First-principles data

Task: estimate the PBEsol result for Nb₃VO₈ in Pmmm (-2.4% uniaxial strain along [100]) (remark: doubtful).
Answer: ΔE vs. the undeformed cell 4.389 meV atom⁻¹ and applied uniaxial stress (σ > 0 for tension) -5.504 GPa

Q: What does PBEsol give for LiFeSe₂ in P6₃mc?
A: The DOS near EF (about ±0.2 eV) is 0.919 states/eV per atom, the spin polarization near the Fermi level is -94.43 %, the highest spin magnetic moment among all atomic sites is 0.939 μ_B and the relative energy vs. the I41/amd polymorph is -87.28 meV atom⁻¹.

Q: What does r2SCAN give for Mo₃Al₂C in P4₁32 (-1.5% biaxial strain in the (110) plane)?
A: The mass per unit volume is 7.414 g/cm^3, the mean NN distance is 2.266 angstrom, the d_min(Mo–first shell) is 2.124 angstrom, the maximum first-shell bond length around molybdenum is 2.163 angstrom and the perpendicular strain ε⊥ along the (110) normal is 1.339 %.

Q: What does r2SCAN give for PtCo₃B₂ in Fmm2 (on the lattice of NiCo3B2)?
A: The net spin moment is 0.64 μB per atom.

Task: estimate the r2SCAN result for CdZnTe₂ in P-4m2 (+3% uniaxial strain along [110]).
Answer: mean atomic volume 32.0 Å3/atom

Q: What does PET-OMat-S (machine-learned potential) give for Hf₃Ni in Cmcm?
A: The Hill shear modulus is 32.08 GPa, the aggregate Young's modulus Y (VRH) is 88.04 GPa, the Poisson's ratio νH in the Hill approximation is 0.372, the polycrystalline longitudinal elastic wave velocity vl is 3.507 km/s, the polycrystalline transverse sound velocity is 1.582 km/s and the θD from the mean sound velocity is 198.2 K.

Task: estimate the PET-OMAD-S+D3(BJ) (machine-learned potential) result for LiAlC4N4 in P-43m.
Answer: bulk modulus B0 32 GPa

Task: estimate the PBEsol result for Ru₂NiSi₂ in P3m1.
Answer: mean atomic volume 14.2 Å3/atom